First-principles data

* a-Zr0.3333O0.6667, C in an interstitial position (C_{i}), mean across sites: DFT (r2SCAN) (remark: the same calculation in HSE06 failed its lab check; a learned potential made the glass) transition level above valence band (-2/-4) 3.21 eV, transition level above valence band (+2/-1) 2.86 eV, transition level above valence band (+2/-2) 2.84 eV, transition level above valence band (+2/-4) 2.96 eV
* a-As6Ge12Sb13Se69: r2SCAN+D3 (remark: a learned potential made the glass) formation energy -0.132 eV/atom
* amorphous Sn6Se94: r2SCAN+rVV10 (remark: a learned potential made the glass; this method failed its lab check; its conductivities tend to be low) Allen-Feldman thermal conductivity (100 K) 0.119 W/(m K), Allen-Feldman thermal conductivity (150 K) 0.124 W/(m K), Allen-Feldman thermal conductivity (200 K) 0.126 W/(m K), Allen-Feldman thermal conductivity (250 K) 0.127 W/(m K), Allen-Feldman thermal conductivity (400 K) 0.128 W/(m K), Allen-Feldman thermal conductivity (500 K) 0.129 W/(m K)
* a-Hf0.1667Si0.1667O0.6667, Nb incorporated on the Si site (NbSi): hybrid DFT (HSE06) (remark: this method missed its lab check; a learned potential made the glass; only 3 of 6 sites gave a value; often inside a band) standard deviation over sites of the vertical level above valence band (charge 0 to -1) 0.12 eV